Computed values

Sn-O bond breaking in Sn(OH)3-OIn(OH)2(H2O) by aqueous H3PO4, as a cluster model of an oxide of In, Ga, Zn or Sn (IGZO, ITO and the like), plus 3 explicit H2O, etchant conc. 1 M, route beginning with attachment of the incoming group to the metal / LC-ωPBE-D3(BJ)/SMD//B3LYP-D4 (remark: this method missed its lab check; in ωB97M-V/SMD it lies below a neighboring minimum, so is no barrier from that side; includes the metal's uptake of water; the metal may hold too few waters; forms with a further bridge, which can be much lower, were left out) / G_rel of the 2nd TS (H transfer, 25 °C, reference: reactants at infinite separation): -105.2 kJ mol⁻¹
clean Ru(0001), band of the Ru-C stretch of CH bonded to two C and Ru (mixed with the skeletal bend at CH bonded to two C and Ru; one mode per cell) at the reacting site before the step C5H5* + H* → CpH (earlier: CpH dissociates at a bond to H), A_cell = 1.0 nm² / PBEsol / average length of the stretching bonds: 2.124 Å
amorphous phase of In-Ga-Zn-O with 3:2:1 cation stoichiometry, O atom (bonded to 1 In, 1 Ga and 1 Zn at 1.81 to 2.13 Å), defect-free, melt-quenched sample 7 / HSE06 on r2SCAN geometries (remark: such values missed their lab check; a learned potential made the glass) / C_Q(¹⁷O): 5.12 MHz
alpha-quartz germanium dioxide [No. 152], N_O-Y_Ge pair, charge 0, spin 1, about C1 symmetry, nucleus: Y with 5 O at 2.04 to 2.84 Å and 1 N at 2.56 Å, part of the defect, 2.56 Å from the atom with the most spin / PBEsol on HSE06 geometries (remark: the isotropic part lacks core polarization) / ⁸⁹Y isotropic hyperfine coupling constant: 0.59 MHz / anisotropic ⁸⁹Y hyperfine parameter b (A∥ = a + 2b): -0.21 MHz
the aqueous reaction H2O2 + GeF2(OH)(GeH3) → H2O + GeF2(OH)(OGeH3), undissociated molecules at 1 mol/L in pure water, no explicit solvent / DLPNO-CCSD(T)/CBS//B3LYP-D4 plus ωB97M-V/SMD solvation (remark: checked against only a few measurements) / Gibbs free energy change for the reaction at 25 °C: -349.4 kJ mol⁻¹
HZO [No. 7], Al_Zr-Ti_Hf pair, polar orthorhombic phase, Hf and Zr in alternate (001) planes, charge 0, spin 1/2, about C1 symmetry, nucleus: O with 1 Ti at 1.96 Å and 2 Zr at 2.03 to 2.28 Å, 2.7 Å from the atom with the most spin / r2SCAN on HSE06 geometries (remark: a lower, rearranged state exists) / electric quadrupole interaction constant eQV_zz/h of O-17: 1.89 MHz / atomic spin population (Voronoi partitioning): 0.054 electrons
gas-phase reaction Hf(OMe)3(SH) → Hf(OMe)3 + SH / a collision-limit estimate on ωB97M-V//PBE0-D3(BJ) (remark: not checked against measurements) / upper limit of log10 k∞ (k∞ in s⁻¹) at 200 °C: -26.2 / upper limit of log10 k∞ (k∞ in s⁻¹) at 300 °C: -18.4 / upper limit of log10 k∞ (k∞ in s⁻¹) at 400 °C: -12.9
clean Ir(111), band of the C-H stretch of CH bonded to two C and Ir (the higher in wavenumber of 2 such; 4 modes per cell) at the reacting site before the step C5H5* + H* → CpH (earlier: CpH dissociates at a bond to H), A_cell = 1.0 nm² / PBEsol (remark: not checked against measurements) / infrared intensity I⊥ (per cell, field perpendicular to the surface plane): 0.4 km/mol
SiMeCl3 adsorbed on Si(111), with one H on each top Si atom, intact molecule, surface coverage 0.87 nm^-2 / r2SCAN+rVV10 / net atoms-in-molecules (Bader) charge on the adsorbate: -0.01 e / ΔE_vac on adsorption: 0.13 eV
cubic Al8SbAs7 [No. 216], vanadium at the Al position, site 16e of an ordered alloy, neighbours 3×As and 1×Sb, ⟨d⟩ = 2.49 Å / r2SCAN with HSE06 band edges (remark: less sure for a partly filled d or f shell; this method missed its lab check) / donor level (+/0) above Ev: 0.13 eV / donor level (+/0) below Ec: 1.52 eV
Re(0001) with its terrace covered by 3.8 F per nm², etch step *ReF4 + *F → ReF5(g) (the Re is an adatom, and takes F from the terrace), A = 1.05 nm² per surface cell / r2SCAN+rVV10 / ΔZPE‡: 0.00 eV
thermal ALD of NiAl on Al-terminated NiAl(100) from NiCp(NO), then AlCl3, then H2, doses: 10 Pa for 2 s then 100 Pa for 10 s then 100 Pa for 10 s, with 5 s purges / a mean-field microkinetic model on rev-vdW-DF2 (worse than guessing on published processes) (remark: this model missed its lab check; growth from the precursor alone may be false; the precursor already loosens a ligand as it lands; the model has no sink for the precursor's carbon, so any that stays limits growth; saturation is unsure, as dense layers rebuild the surface; no growth of NiAl, with solid AlN favoured; that may be false, as this functional puts deposition too far uphill) / net GPC (Al, 100 °C): 0.00 atoms/nm² / net GPC (Ni, 100 °C): 0.00 atoms/nm² / net GPC (Al, 200 °C): 0.0095 atoms/nm² / net GPC (Ni, 200 °C): 0.0085 atoms/nm² / net GPC (Al, 400 °C): 0.011 atoms/nm² / net GPC (Ni, 400 °C): 0.011 atoms/nm²
SiO2 (amorphous, surface OH: 4.1 nm⁻²), band of the O-H stretch of hydrogen-bonded OH bonded to Si (the highest in wavenumber of 3 such; one mode per cell) at the reacting site after the step O-H* + SiMe3(OMe) → O-SiMe2(OMe)* + CH4, A_cell = 1.5 nm² / PBEsol (remark: not checked against measurements; one small patch, and a learned potential made the glass; the product may have lower forms) / infrared intensity I⊥ (per cell, field perpendicular to the surface plane): 10 km/mol
transition state of the gas-phase abstraction Ni(tmeda)Cl2 + Cl → Ni(CH3N(CH3)CH2CHN(CH3)CH3)Cl2 + HCl, doublet path; tmeda: tetramethylethylenediamine / ωB97X-D3(BJ) (remark: spin-contaminated) / modulus of the imaginary frequency ω‡: 592 cm^-1 / Hirshfeld charge of the first reactant fragment: 0.23 e / sum of atomic spin populations over the first reactant: 1.33
surface step MoOCl4* + H* → MoOCl3* + HCl* on the Si-terminated (112) surface of tetragonal MoSi2 with 7.3 pre-adsorbed H per nm², lateral cell area: 1.24 nm² / harmonic transition-state theory on RPBE//rev-vdW-DF2 (remark: the layer rearranges into a higher form than its reference, and a lower one may exist; the surface itself rearranges; the barrier may be too low, as DFT didn't follow the whole path; DFT didn't follow the whole path; may be too fast, as any rise to the separated fragments isn't counted; further bonds break past the saddle) / log10 of the site-normalized forward rate constant in s⁻¹ at unit coverages, 200 °C: -8.8 / log10 of the site-normalized forward rate constant in s⁻¹ at unit coverages, 300 °C: -5.0 / log10 of the site-normalized forward rate constant in s⁻¹ at unit coverages, 400 °C: -2.3
In_W in a-W39Si23N38, site-averaged / PBEsol on r2SCAN geometries (remark: not checked against measurements; a learned potential made the glass; some hops differ from the host atom's; only 1 site gave a value; sites were chosen for an easy hop of the host's atom) / excess activation energy of vacancy-mediated hopping over W's own (hop barrier difference less vacancy binding): -0.56 eV
amorphous phase of In-Ga-Zn-O with 10:1:1 cation stoichiometry, nearest metal to an H on metal at an O vacancy holding one H (charge -1; with two electrons trapped on metals) / LAK on r2SCAN geometries (remark: such values missed their lab check, which had only other elements; a learned potential made the glass; most sites may ionize in a larger cell; some sites aren't minima in HSE06; some sites include a lasting rearrangement of the glass; most sites are probably less stable than at charge +1) / mean abs(C_Q) of ¹¹⁵In over 17 sites where the atom is In: 244 MHz / minimum magnitude of the ¹¹⁵In quadrupolar coupling constant C_Q over 17 In sites: 67 MHz / max. absolute ¹¹⁵In QCC (C_Q, 17 In sites): 434 MHz / spread (1 s.d.) in the absolute value of the nuclear quadrupole coupling constant C_Q of ¹¹⁵In among 17 sites where the atom is indium: 103 MHz / mean abs(C_Q) of ¹¹⁵In over 11 sites coordinated by 4 O and 1 H: 251 MHz / mean abs(C_Q) of ¹¹⁵In over 6 sites coordinated by 5 O and 1 H: 233 MHz
layered hexagonal phase of AlN containing magnesium at 37.5% and molybdenum at 12.5% of the cation sites, constrained to stay flat, fully relaxed, single Al24Mg18Mo6N48 SQS / r2SCAN+rVV10 / volume per cation: 21.57 Å3 / c/a ratio: 1.258 / total spin moment of the supercell, FM-initialized: -2 Bohr magnetons
initially bare diamond(100), with symmetric dimers (2×1), after adsorbing 15.8 HF per nm², A = 1.01 nm² per surface cell / HSE06//r2SCAN+rVV10 (remark: r2SCAN+rVV10 missed its lab check on level shifts; r2SCAN+rVV10's magnetism here may be an artefact) / energy of the highest occupied electronic state in the slab's upper half, with the vacuum level at zero: -7.72 eV / conduction band minimum of the slab's upper half relative to vacuum: -1.59 eV
clean GaN(10-10), reaction AsH3(g) → AsH2* + H* (dissociative adsorption; AsH2 goes to the Ga atom and H to the N atom) at two top atoms that face each other across a trough (bare Ga and bare N), 1.32 nm² cell / HSE06-D3(BJ)//r2SCAN+rVV10 (remark: not checked against measurements) / reactant adsorption energy (negative if bound): -1.01 eV / reaction energy from separated reactants to product: -2.21 eV
H-covered In0.5Ga0.5P(001) (2×2), gain peak (mostly the symmetric C-H stretch of CH3 bonded to Zn) in the infrared difference spectrum (after less before, reacting groups only, field normal to the surface, 20 cm-1 line width) of the step Zn(CH3)2(g) + H* → ZnCH3* + CH4(g) (at a surface P atom; with one H on each dimer), A_cell = 1.3 nm² / r2SCAN+rVV10 (remark: not checked against measurements; the product may have lower forms) / integrated absorption intensity A gained per cell, as for one IR line of equal height: 8.9 km/mol
wurtzite aluminum nitride, Pt_Al, charge -2, spin 1/2, about C1 symmetry, nucleus: Al with 4 N at 1.80 to 1.91 Å, 3.0 Å from the atom with the most spin / PBEsol on HSE06 geometries / ²⁷Al quadrupolar coupling constant: -6.59 MHz / atomic spin population (Voronoi partitioning): 0.013 electrons
initially bare tetragonal SrTiO3(001), SrO-ended, after replacing 5.0 O per nm² by S, reaction O(surface) + H2S(g) → S(surface) + H2O(g), A = 1.21 nm² per surface cell / (RPA+rSE)@PBEsol//r2SCAN+rVV10 (remark: not checked against measurements; rSE may overbind here) / avg. reaction energy, zero to current coverage: -0.61 eV
sinoite (disilicon dinitride oxide), C_N-C_N pair, charge 0, spin 1, about C1 symmetry, nucleus: C with 3 Si at 1.81 to 1.82 Å, part of the defect and with the most spin / HSE06 / isotropic ¹³C hyperfine coupling constant: 40.7 MHz / b(¹³C) (where A∥ = a + 2b): 33.0 MHz / atomic spin population (Voronoi partitioning): 0.835 electrons / Ns↑ − Ns↓ in the atom's PAW sphere: 0.025 electrons / local p-channel spin population (PAW-sphere projection): 0.392 electrons